Computed values

DD-r2SCAN gives Zr on the Al site (Zr$_\text{Al}$) in alpha-Al$_2$O$_3$ in R-3c (minimum-energy configuration at every charge state) (remark: not checked against measurements) a ΔV$_{rel}$ (q = +1, E$_F$ = E$_V$) of 10.4 Å^3, a trace of the relaxation volume tensor for q = +1, E$_F$ at the CBM of 18.4 Å^3, a dΔE_f/dε for (001) in-plane biaxial strain (positive in tension), q = +1, ε$_F$ = 0 at the VBM of -246 meV/% and a strain derivative of the defect formation energy under uniaxial tension along [100], charge state +1, Fermi level at the VBM of -87 meV/%.

DD-r2SCAN gives a Li interstitial adjacent to C on the O site (Li$_\text{i}$–C$_\text{O}$) in monoclinic HfO$_2$ (minimum-energy configuration at every charge state) (remark: not checked against measurements) a V$_{rel}$ (q = 0) of 8.1 Å^3.

DD-r2SCAN predicts that Fe on the Si site (Fe$_\text{Si}$) in beta-SiC (minimum-energy configuration at every charge state) (remark: not checked against measurements) has a V$_{rel}$ (q = 0) of 3.3 Å^3, a slope of the defect formation energy versus biaxial strain in the (001) plane (tensile positive) for charge state 0 of -66 meV/%, a dE_f/dε for uniaxial stress ∥ [110] (ε > 0 in tension, q = 0, min. over orientations) of -58 meV/% and a highest slope of formation energy vs. tensile strain among defect orientations, uniaxial stress along [110], charge 0 of -12 meV/%.

DD-r2SCAN gives Zn on Si's site in diamond cubic Si in Fd-3m (in its lowest form at each charge) a ΔV$_{rel}$ (q = -1, E$_F$ = E$_V$) of 1.9 Å^3, a trace of the relaxation volume tensor for q = -1, E$_F$ at the CBM of 4.6 Å^3, a dΔE_f/dε for (001) in-plane biaxial strain (positive in tension), q = -1, ε$_F$ = 0 at the VBM of -15 meV/%, a rate of change of the formation energy with uniaxial-stress tensile strain along [110], q = -1, Fermi energy at the valence band edge, lowest value over orientations of -33 meV/% and a formation energy change per unit tensile strain under [110] uniaxial stress, highest value over orientations, q = -1, E$_F$ at the valence band maximum of 20 meV/%.

DD-r2SCAN gives Rh on C's site in C in Fd-3m (in its lowest form at each charge) (remark: the spin is unsure) a ΔV$_{rel}$ (q = -1, E$_F$ = E$_V$) of 12.8 Å^3, a trace of the relaxation volume tensor for q = -1, E$_F$ at the CBM of 11.9 Å^3, a lower bound over defect orientations of the formation energy change per unit tensile biaxial strain in the (001) plane, charge -1, Fermi level at VBM of -816 meV/%, a max. slope of formation energy vs. (001) biaxial tensile strain across orientational variants of the defect, q = -1, E$_F$ = VBM of -597 meV/%, a rate of change of the formation energy with uniaxial-stress tensile strain along [110], q = -1, Fermi energy at the valence band edge, lowest value over orientations of -575 meV/% and a formation energy change per unit tensile strain under [110] uniaxial stress, highest value over orientations, q = -1, E$_F$ at the valence band maximum of -232 meV/%.

r²SCAN predicts that an Y monovacancy adjacent to B on the Y site (V$_\text{Y}$–B$_\text{Y}$) in cubic Y$_2$O$_3$ in Ia-3 (most stable configuration on the diffusion path) (remark: a rival form or path lies close; an unsure charge correction; not checked against measurements) has a ΔV$_{rel}$ (q = -3, E$_F$ = E$_V$) of 7.3 Å^3 and a trace of the relaxation volume tensor for q = -3, E$_F$ at the CBM of -5.7 Å^3.

DD-r2SCAN gives Se on the N site (Se$_\text{N}$) in β-Si$_3$N$_4$ (minimum-energy configuration at every charge state) (remark: a doubtful state; not checked against measurements) a ΔV$_{rel}$ (q = -1, E$_F$ = E$_V$) of 13.0 Å^3, a trace of the relaxation volume tensor for q = -1, E$_F$ at the CBM of 10.8 Å^3, a dΔE_f/dε for (001) in-plane biaxial strain (positive in tension), q = -1, ε$_F$ = 0 at the VBM of -496 meV/%, a rate of change of the formation energy with uniaxial-stress tensile strain along [100], q = -1, Fermi energy at the valence band edge, lowest value over orientations of -212 meV/% and a formation energy change per unit tensile strain under [100] uniaxial stress, highest value over orientations, q = -1, E$_F$ at the valence band maximum of -84 meV/%.

DD-r2SCAN gives C on the O site adjacent to C on the O site (C$_\text{O}$–C$_\text{O}$) in monoclinic ZrO$_2$ (minimum-energy configuration at every charge state) (remark: not checked against measurements) a ΔV$_{rel}$ (q = +1, E$_F$ = E$_V$) of 2.0 Å^3 and a trace of the relaxation volume tensor for q = +1, E$_F$ at the CBM of 2.3 Å^3.

GGA-PBEsol gives an Al interstitial (Al$_\text{i}$) in wurtzite GaN in P6$_3$mc (most stable configuration on the diffusion path) (remark: not checked against measurements) a ΔV$_{rel}$ (q = +3, E$_F$ = E$_V$) of 13.3 Å^3 and a trace of the relaxation volume tensor for q = +3, E$_F$ at the CBM of 30.1 Å^3.

HSE predicts that an O monovacancy adjacent to Mg on the Ga site (V$_\text{O}$–Mg$_\text{Ga}$) in β-Ga$_2$O$_3$ in C2/m (minimum-energy configuration at every charge state) (remark: not checked against measurements) has a ΔV$_{rel}$ (q = -1, E$_F$ = E$_V$) of -0.2 Å^3, a trace of the relaxation volume tensor for q = -1, E$_F$ at the CBM of -7.6 Å^3, a dΔE_f/dε for (001) in-plane biaxial strain (positive in tension), q = -1, ε$_F$ = 0 at the VBM of 50 meV/% and a strain derivative of the defect formation energy under uniaxial tension along [100], charge state -1, Fermi level at the VBM of -45 meV/%.

r²SCAN gives a B monovacancy adjacent to C on the B site (V$_\text{B}$–C$_\text{B}$) in cubic BN (minimum-energy configuration at every charge state) (remark: not checked against measurements) a V$_{rel}$ (q = 0) of -0.2 Å^3, a lower bound over defect orientations of the formation energy change per unit tensile biaxial strain in the (001) plane, defect charge 0 of -25 meV/%, a largest (most positive or least negative) strain derivative of the formation energy among defect orientations, (001) biaxial tension, q = 0 of 21 meV/%, a dE_f/dε for uniaxial stress ∥ [110] (ε > 0 in tension, q = 0, min. over orientations) of -52 meV/% and a highest slope of formation energy vs. tensile strain among defect orientations, uniaxial stress along [110], charge 0 of 37 meV/%.

r²SCAN gives a Re monovacancy (V$_\text{Re}$) in Re$_2$Al in I4/mmm a relaxation volume in a 96-site supercell of -3.0 Å^3.

HSE gives a F interstitial adjacent to C on the O site (F$_\text{i}$–C$_\text{O}$) in quartz (SiO$_2$) in P3$_2$21 (minimum-energy configuration at every charge state) (remark: not checked against measurements) a ΔV$_{rel}$ (q = +1, E$_F$ = E$_V$) of 12.8 Å^3, a trace of the relaxation volume tensor for q = +1, E$_F$ at the CBM of 29.7 Å^3, a dΔE_f/dε for (001) in-plane biaxial strain (positive in tension), q = +1, ε$_F$ = 0 at the VBM of -43 meV/%, a rate of change of the formation energy with uniaxial-stress tensile strain along [100], q = +1, Fermi energy at the valence band edge, lowest value over orientations of -35 meV/% and a formation energy change per unit tensile strain under [100] uniaxial stress, highest value over orientations, q = +1, E$_F$ at the valence band maximum of -12 meV/%.

r²SCAN gives Ge on Al's site next to interstitial H in wurtzite AlN in P63mc (in its lowest form at each charge) (remark: the pair may not be bound; not checked against measurements) a ΔV$_{rel}$ (q = +2, E$_F$ = E$_V$) of 6.8 Å^3, a trace of the relaxation volume tensor for q = +2, E$_F$ at the CBM of 20.3 Å^3, a dΔE_f/dε for (001) in-plane biaxial strain (positive in tension), q = +2, ε$_F$ = 0 at the VBM of 91 meV/% and a strain derivative of the defect formation energy under uniaxial tension along [100], charge state +2, Fermi level at the VBM of 33 meV/%.

HSE gives Y on Ge's site in diamond-cubic Ge in Fd-3m (in its lowest form at each charge) a ΔV$_{rel}$ (q = -1, E$_F$ = E$_V$) of 10.9 Å^3, a trace of the relaxation volume tensor for q = -1, E$_F$ at the CBM of 2.8 Å^3, a dΔE_f/dε for (001) in-plane biaxial strain (positive in tension), q = -1, ε$_F$ = 0 at the VBM of -64 meV/%, a rate of change of the formation energy with uniaxial-stress tensile strain along [110], q = -1, Fermi energy at the valence band edge, lowest value over orientations of -57 meV/% and a formation energy change per unit tensile strain under [110] uniaxial stress, highest value over orientations, q = -1, E$_F$ at the valence band maximum of -6 meV/%.

HSE gives a native O interstitial adjacent to Sn on the Ga site (O$_\text{i}$–Sn$_\text{Ga}$) in InGaZnO$_4$ in P2/m (ordered cations, ground-state configuration in each charge state) (remark: not checked against measurements) a ΔV$_{rel}$ (q = -1, E$_F$ = E$_V$) of 18.0 Å^3, a trace of the relaxation volume tensor for q = -1, E$_F$ at the CBM of 14.3 Å^3, a dΔE_f/dε for (001) in-plane biaxial strain (positive in tension), q = -1, ε$_F$ = 0 at the VBM of -281 meV/% and a strain derivative of the defect formation energy under uniaxial tension along [100], charge state -1, Fermi level at the VBM of -81 meV/%.

GGA-PBEsol predicts that vanadium (V, which isn't a vacancy) on Ti's site in C54 TiSi2 in Fddd (remark: not checked against measurements) has a trace of the relaxation volume tensor of -4.4 Å^3, a formation energy sensitivity to equibiaxial tensile strain in the (001) plane, ∂E$_{form}$/∂ε of 66 meV/% and a formation energy change per unit tensile strain under [100] uniaxial stress of 29 meV/%.

DD-r2SCAN gives a Zr monovacancy adjacent to W on the Hf site (V$_\text{Zr}$–W$_\text{Hf}$) in ordered Hf$_{0.5}$Zr$_{0.5}$O$_2$ in Pc (ordered alloy, lowest-energy configuration for each charge state) (remark: not checked against measurements) a ΔV$_{rel}$ (q = -4, E$_F$ = E$_V$) of 8.0 Å^3 and a trace of the relaxation volume tensor for q = -4, E$_F$ at the CBM of -0.7 Å^3.

GGA-PBEsol predicts that a N interstitial (N$_\text{i}$) in rock-salt MgO (most stable configuration on the diffusion path) (remark: not checked against measurements) has a ΔV$_{rel}$ (q = +1, E$_F$ = E$_V$) of 15.0 Å^3 and a trace of the relaxation volume tensor for q = +1, E$_F$ at the CBM of 24.8 Å^3.